Within r2SCAN-L, NiIr$_2$Sc$_3$ in P4/mmm, No. 123 is found to have a density of states N(E) averaged over approximately E$_F$ ± 0.2 eV of 0.440 states/eV per atom.
Within r2SCAN, a (1 1 1)-oriented fluorite protactinium(IV) oxide surface (12.5 Å thick) is found to have a surface energy of 1.11 J/m2.
Within PBEsol, the (110) surface of Ti4TaAl5 in P2/m (7.7 Å film) is found to have an E$_{vac}$ − E$_F$ of 3.89 eV.
Within SOGGA, neutral carbon at an interstitial site ($\mathrm{C_{i}}$) in Cu$_7$Ir in Fm$\bar{3}$m, No. 225 (supercell size: 32 atoms, chemical potential limit: Cu-rich) (remark: doubtful: it includes the strain energy of another functional's geometry) is found to have an E$_{form}$ of 1.40 eV.
Within HSE06+D3, a sheet of nickel(IV) oxide in R$\bar{3}$m, No. 166 (3L) is found to have a cleavage energy E$_{cl}$ of 0.29 J/m2.
Within AM05, LaMgNO in Pca2$_1$, No. 29 (remark: doubtful: it includes the strain energy of another functional's geometry) is found to have a formation energy of -2.02 eV per atom.
a (1 0 1)-oriented Al$_4$Zn$_4$Mg$_5$ surface in I4/m, No. 87 (3.8 Å thick) was studied in SOGGA, where its E$_{vac}$ − E$_F$ equals 3.73 eV.
RaMgPH in P3m1 was studied in SOGGA, where its V/N equals 21.4 Å³ per atom.
Within r2SCAN, a (1 1 0)-oriented RuTaO$_4$ surface in I4$_1$md, No. 109 (9.6 Å thick) (remark: doubtful: the gap is so narrow that the bands may be crossed or inverted) is found to have a calculated band gap of 0.09 eV.
The (110) surface of V2Pd5 in C2/c (8.7 Å film) was studied in SevenNet-0 (machine-learned potential), where its surface energy equals 1.47 J/m2.
Within PBEsol, a neutral Ti-on-Ca antisite in CaPbTi2O6 in Amm2 (40-atom cell) (remark: doubtful: the moment doesn't fit the electron count, so bands are partly filled on this k-mesh) is found to have a total spin magnetic moment of the cell of 1.333 μ_B and a largest on-site spin moment of 0.729 μ_B.
Within HSE06, a neutral palladium-site vacancy ($\mathrm{V_{Pd}}$) (next to 2 Al, 2 Hf and 8 Pd) in Al$_2$Pd$_8$Hf in Immm, No. 71 (relative to the pure elements, supercell of 33 atoms) (remark: doubtful: it includes the strain energy of another functional's geometry) is found to have an E$_{form}$ of 1.59 eV.
Within PET-MAD-S 1.6 (machine-learned potential), HgAg$_2$SiS$_3$Se in Cm, No. 8 (remark: without LO-TO splitting) is found to have a highest optical phonon frequency at Γ of 490 cm⁻¹.
A neutral molybdenum-site vacancy ($\mathrm{V_{Mo}}$) (site 2 of 5) in Mo$_5$W$_3$N$_4$ in Pmm2, No. 25 (simulation box of 24 atoms) was studied in r2SCAN-L, where its density of states N(E) averaged over approximately E$_F$ ± 0.4 eV equals 0.556 states/eV per atom.
Within optB88-vdW, a (1 1 0)-oriented ZnSr$_2$PAs surface in Cmc2$_1$, No. 36 (8.2 Å thick) (remark: doubtful: it includes the strain energy of another functional's geometry) is found to have a surface energy of 0.99 J/m2.
MoWSe6 in Amm2 was studied in GFN1-xTB (tight binding), where its V/N equals 22.9 Å³ per atom.
Ga$_2$CuInO$_4$ in P$\bar{6}$m2, No. 187 was studied in SevenNet-0 (machine-learned potential), where its compression modulus equals 118 GPa.
Within GAM, Ni$_2$PdIrTa$_4$Si$_8$ in Cm, No. 8 (remark: doubtful: it includes the strain energy of another functional's geometry) is found to have an E$_{mix}$ (ref. Ta$_2$PdNiSi$_4$ and Ta$_2$IrNiSi$_4$, both Pm) of 9.897 meV/atom.
Within HSEsol, a (1 0 1)-oriented Sc$_2$Sr$_2$BaO$_6$ surface in I4/mmm, No. 139 (8.0 Å thick) is found to have a calculated band gap of 4.14 eV.
Within HSE06, In$_2$NP in Cm, No. 8 is found to have a calculated HOMO-LUMO energy gap ΔE$_{HL}$ of 0.000 eV.
GaIrSrBa in Cm, No. 8 was studied in PET-OMat-S (machine-learned potential), where its G$_{VRH}$ equals 12.68 GPa, its Young's modulus E in the Hill approximation equals 33.68 GPa, its ν (Hill average) equals 0.328, its longitudinal wave speed c$_L$ in a polycrystal equals 2.914 km s⁻¹, its v$_t$ (polycrystal) equals 1.474 km s⁻¹ and its Θ$_D$ (elastic) equals 150.9 K.
The (110) surface of Sc4Ni5Zn in P4/mmm (4.4 Å film) was studied in PBEsol, where its E$_{vac}$ − E$_F$ equals 3.57 eV.
Within PBEsol, a (1 1 0)-oriented CuNiCoTi surface in P4mm, No. 99 (4.2 Å thick) is found to have a mean nearest-neighbour distance of 2.329 Å, a slab thickness d between the centres of the outermost atoms of 2.544 Å and a shortest nearest-neighbor distance of 2.272 Å.
a (0 1 0)-oriented Sc$_3$TeSe surface in P2$_1$/m, No. 11 (7.8 Å thick) was studied in SevenNet-0 (machine-learned potential), where its surface energy equals 0.75 J/m2.
a (0 1 0)-oriented HgCuSI surface in Pna2$_1$, No. 33 (12.5 Å thick) was studied in PBEsol, where its VBM depth below vacuum equals 5.13 eV.
a (11$\bar{2}$0)-oriented Pb$_2$STe surface in R3m, No. 160 (10.6 Å thick) was studied in HSE06, where its mean nearest-neighbour distance equals 2.839 Å, its slab thickness d between the centres of the outermost atoms equals 9.258 Å and its shortest nearest-neighbor distance equals 2.681 Å.
Within r2SCAN, wurtzite zinc monosulfide in P6$_3$mc, No. 186 is found to have a unit cell dimension a of 3.804 Å, a unit-cell edge length c of 6.246 Å, a volumetric mass density of 4.134 g/cc, a mean nearest-neighbour distance of 2.333 Å and an average distance between Zn and its 4 nearest neighbours of 2.334 Å. Measurements on ZnS (P63mc) find a = 3.814, c = 6.258 Å (hexagonal) and a density of 4.09 g/cm³ (wurtzite 2H, X-ray density).
Within r2SCAN, a neutral Co vacancy in TaCoSi in Pnma (24-atom cell, from the pure elements) is found to have an E$_{form}$ of 2.22 eV.
A neutral selenium-site vacancy ($\mathrm{V_{Se}}$) (6-fold site) in a sheet of Sb$_3$Se$_4$ (simulation box of 28 atoms) was studied in BEEF-vdW (remark: doubtful: the average over energy may be far from the value at the Fermi level itself, and can even change the other way), where its density of states N(E) averaged over approximately E$_F$ ± 0.4 eV equals 0.225 states/eV per atom.
stannite copper cadmium germanium selenide was studied in HSE06, where its calculated HOMO-LUMO energy gap ΔE$_{HL}$ equals 0.922 eV.
RbCs$_3$OBr$_2$ in Immm, No. 71 was studied in MACE-MPA-0 (machine-learned potential), where its highest Γ-point phonon frequency of the simulation cell equals 203.0 cm⁻¹ and its E$_{mix}$ (ref. Rb$_4$OBr$_2$ and Cs$_4$OBr$_2$, both I4/mmm) equals -7.821 meV/atom.
A neutral manganese-site vacancy ($\mathrm{V_{Mn}}$) in AlCr$_3$Mn$_2$Se$_8$ in R$\bar{3}$m, No. 166 (simulation box of 28 atoms) was studied in mTASK, where its total spin magnetic moment of the cell equals 31 μ_B and its largest on-site spin moment equals 4.503 μ_B.